Calculated properties

SrEuZnTe₃ (strontium europium zinc telluride) in #63, Eu-151 Moessbauer spectrometry
functional: r2SCAN+rVV10
isomer shift at Eu nuclei (EuF₃ standard): -12.0 mm/s
e²qQ for Eu: -2.93 mm/s
Vzz at the Eu nucleus: -2.33 ×10²¹ V/m²
ηQ(Eu): 0.68

Y2ScPd in P4/mmm
functional: r2SCAN
bulk resistivity times mean free path along the axis where the product is largest: 24.1 ×10⁻¹⁶ Ω m²
current spin polarisation P: 2 %

Ba3Co(CN)3 in P63/m
functional: r2SCAN
energy above hull (E_hull): 0.0 meV atom⁻¹
cohesive energy: 5.54 eV atom⁻¹
density ρ: 4.43 g/cm^3

Zr-Co-Pd-Cu compound Zr₂CoPdCu in #11
functional: r2SCAN
bulk resistivity times mean free path along the axis where the product is largest: 30.5 ×10⁻¹⁶ Ω m²

As1 Au1 Te1 in #2
functional: r2SCAN+rVV10
number of electrons in occupied 5d states per Au atom: 9.5
centroid of the occupied Au 5d PDOS (EF = 0): -4.90 eV
number of electrons in occupied 4s states per As atom: 1.8
centroid of the occupied As 4s PDOS (EF = 0): -11.22 eV
number of electrons in occupied 4p states per As atom: 3.4
centroid of the occupied As 4p PDOS (EF = 0): -3.92 eV

NaCaLaH₆ (sodium calcium lanthanum hydride) in #143
functional: r2SCAN
ΔE(VB1–VB2): 0.00 eV

C7H13NO8 in P21
functional: r2SCAN+rVV10
electron DOS mass mde: 10 m₀
effective density of states in the conduction band at room temperature: 8e+20 cm^-3
energy difference between the first and second conduction bands: 0.00 eV
hole eff. mass: 6.6 m₀
hole density-of-states effective mass: 5.6 m₀
valence band effective density of states Nv at room temperature: 3.3e+20 cm^-3

KTl₂TaSe₄ (potassium thallium tantalum selenide) in #121
functional: HSE06
theoretical energy gap: 2.81 eV

cobalt sulfate in #152
functional: r2SCAN+U
ratio of bulk to shear moduli (K/G): 1.95
speed of longitudinal sound waves: 3.86 km s⁻¹
vt: 2.13 km s⁻¹
mean sound velocity vm: 2.37 km s⁻¹
ΘD: 299 K
minimum lattice contribution to the thermal conductivity: 0.81 W m⁻¹ K⁻¹

TlV₂WO₈ (thallium vanadium tungsten oxide) in #12
functional: HSE06
maximum absolute site-projected moment within W spheres: 0.28 Bohr magnetons
maximum absolute site-projected moment within V spheres: 0.19 Bohr magnetons

Rb₃Tl₄Cl₈ (rubidium thallium chloride) in #12
functional: r2SCAN+rVV10
ΔEf: -1.55 eV atom⁻¹

Pd₂Te₃ (palladium telluride) in #164
functional: r2SCAN+rVV10
elastic stiffness C11: 130 GPa
elastic stiffness C12: 69.7 GPa
elastic stiffness C13: 54.7 GPa
elastic stiffness C33: 90.4 GPa
elastic stiffness C44: 31.1 GPa
elastic stiffness C14: 10.6 GPa

C₁₂H₁₂CrO₆ in #146
functional: r2SCAN+rVV10
ratio of bulk to shear moduli (K/G): 2.01
speed of longitudinal sound waves: 3.63 km s⁻¹
vt: 1.99 km s⁻¹
mean sound velocity vm: 2.22 km s⁻¹
ΘD: 311 K
minimum lattice contribution to the thermal conductivity: 0.94 W m⁻¹ K⁻¹

C12H13CdCl2N5 in P-1
functional: r2SCAN+rVV10
dE_g/dP: -65.5 meV/GPa
theoretical change in band gap per unit volumetric strain: 0.95 eV
theoretical derivative of the smallest direct gap with respect to ln V: 0.97 eV
K: 14.5 GPa

Pt-In-Sn-Bi compound Pt₇InSn₂Bi₂ in #139
functional: r2SCAN
number of electrons in occupied 6p states per Bi atom: 3.0
centroid of the occupied Bi 6p PDOS (EF = 0): -3.51 eV

Rh-Nb-In compound Rh₂NbIn in #139
functional: r2SCAN
elastic stiffness C11: 257 GPa
elastic stiffness C12: 191 GPa
elastic stiffness C13: 172 GPa
elastic stiffness C33: 319 GPa
elastic stiffness C44: 81.5 GPa
elastic stiffness C66: 140 GPa

Rb2FeF4 in I4/mmm
functional: r2SCAN+U
energy above hull (E_hull): 0.0 meV atom⁻¹
density ρ: 4.13 g/cm^3

Zr-Ag-Sn compound ZrAgSn₂ in #129
functional: r2SCAN
number of electrons in occupied 4d states per Zr atom: 3.2
centroid of the occupied Zr 4d PDOS (EF = 0): -1.85 eV
number of electrons in occupied 4d states per Ag atom: 9.8
centroid of the occupied Ag 4d PDOS (EF = 0): -5.04 eV
number of electrons in occupied 5s states per Sn atom: 1.4
centroid of the occupied Sn 5s PDOS (EF = 0): -7.50 eV

Pd12CuBi3 in P4/mmm
functional: r2SCAN
⟨V_Bader⟩(Pd): 16.3 Å3
⟨V_Bader⟩(Cu): 11.8 Å3
⟨V_Bader⟩(Bi): 18.5 Å3

Po1 S2 Sc2 in #71
functional: r2SCAN+rVV10 shifted to the HSE06 gap
zero-frequency electronic refractive index: 3.04
ε∞: 9.26
real part of the complex refractive index at 589 nm: 4.08
birefringence Δn at long wavelengths: 0.564
birefringence Δn at 589 nm: 1.997
direct optical absorption onset E_onset at 1 μm⁻¹: 1.70 eV

Cs1 N3 O4 S2 in #14
functional: r2SCAN shifted to the HSE06 gap
refractive index at 589 nm at 20° to the c axis: 1.64
index of refraction along b at a wavelength of 589 nm: 1.91
n(589 nm) at 40° from the a axis: 1.99

Sc₃MoC₃ (scandium molybdenum carbide) in #63
functional: r2SCAN
real permittivity ε′ at 633 nm: 4.1
imaginary part of the dielectric function at 633 nm: 14

Li₃Ag₅F₈ (lithium silver fluoride) in #166
functional: r2SCAN
Li–F nearest-neighbor distance: 2.04 Å
Ag–F nearest-neighbor distance: 2.33 Å

Sc-Au-Zn compound Sc₂AuZn in #123
functional: r2SCAN
plasma frequency: 3.64 eV
rms band velocity at the Fermi level: 5.05 ×10⁵ m/s
interconnect figure of merit ρλ: 19.9 ×10⁻¹⁶ Ω m²
lowest plasma frequency ωp: 2.84 eV
highest plasma frequency ωp in any direction: 4.84 eV
ρ0λ along the best axis: 12.3 ×10⁻¹⁶ Ω m²